r²SCAN+rVV10 predicts that the reaction Hf(NEtMe)4 → C12H31HfN4* + H* (by C-H scission; Hf(NEtMe)4 = tetrakis(ethylmethylamido)hafnium) at a full inhibitor layer of ethanol (bound by EtOH → C2H5O* + ½ H2; 5.7 per nm²) on clean Ru(0001) (in-plane cell area 1.57 nm²) (remark: not checked against measurements; a product has no bond to the surface, and might desorb; the inhibitors move aside, over an unknown barrier) has a reaction energy (from the separated reactants to the adsorbed products) of 0.67 eV. r²SCAN+rVV10//rev-vdW-DF2 gives detachment of the CCHCHCHCH ring from Mo(cyclo[CCHCHCHCH])(CO)2(NO)* on Mo(111), with the ring and Mo(CO)2(NO) both remaining adsorbed (remark: this method puts whole depositions too far uphill) a reaction energy (each species adsorbed separately) of -0.75 eV. r²SCAN+rVV10 gives the reaction O-H* + HfCp(NMe2)3 → O-Hf(C5H5)(NMe2)2* + HNMe2 (HfCp(NMe2)3 = (cyclopentadienyl)tris(dimethylamido)hafnium) at a full inhibitor layer of HCOOH (bound by HCOOH + OH* → CHO2* + H2O; 4.1 per nm²), less one molecule per cell, on amorphous SiO2 with 4.1 OH per 100 Å² of surface (in-plane cell area 1.45 nm²) (remark: not checked against measurements; one patch of a glass that a learned potential made; other bonds change too; the slab has a lower form) a reaction energy (from the separated reactants to the adsorbed products) of -1.88 eV and a reaction energy (from the separated reactants to the separated products) of -1.45 eV.